Simulation summary

| Formula | System | Theory | Remark | Result |
|---|---|---|---|---|
| amorphous HfO₂ surface with an OH density of 6.7 nm⁻² | bis(cyclopentadienyl)cobalt adsorbed, lateral cell area: 1.19 nm² | r2SCAN+rVV10 | one patch of a glass that a learned potential made | closest approach of the molecule's C to any surface H atom 2.30 Å; net molecular charge in the adsorbed state (Bader partitioning) 0.00 e |
| amorphous Al₂O₃ surface with an OH density of 7.2 nm⁻² | (cyclopentadienyl)indium adsorbed on a full inhibitor layer of (dimethylamino)trimethylsilane (bound by SiMe3(NMe2) + H* → SiC3H9* + C2H7N; 2.7 per nm²), lateral cell area: 1.11 nm² | r2SCAN+rVV10 | one patch of a glass that a learned potential made; the slab has a lower form | closest approach of the molecule's C to any surface H atom 2.22 Å; Δz of the precursor's In from the undisturbed layer's top heavy atom, positive above it 0.3 Å; net molecular charge in the adsorbed state (Bader partitioning) 0.06 e |
| methylated amorphous SiO2 (a model of SiOCH), with 2.8 Si-CH3 and 1.4 OH per nm² | tricarbonyl(trimethylenemethane)ruthenium adsorbed on a full inhibitor layer of 1,3-diisopropylimidazol-2-ylidene (bound by IiPr + H* → C9H17N2*; 0.7 per nm²), 1.45 nm² cell | r2SCAN+rVV10 | one patch of a glass that a learned potential made; the slab may have a lower form | closest approach of the molecule's C to any surface H atom 2.65 Å; Δz of the precursor's Ru from the undisturbed layer's top heavy atom, positive above it 0.6 Å; net molecular charge in the adsorbed state (Bader partitioning) 0.00 e |
| wurtzite-type CoO(0001) surface with a bridging OH coverage of 5.7 nm⁻² (model of the native oxide of Co) | tetrakis(dimethylamido)hafnium adsorbed on a full inhibitor layer of acetylacetone (enol) (bound by Hacac + OH* → C5H7O2* + H2O; 2.8 per nm²), less one molecule per cell,, lateral cell area: 1.40 nm² | r2SCAN+rVV10 | it binds more strongly between the inhibitors | closest approach of the molecule's C to any surface H atom 2.46 Å; Δz of the precursor's Hf from the undisturbed layer's top heavy atom, positive above it 2.3 Å |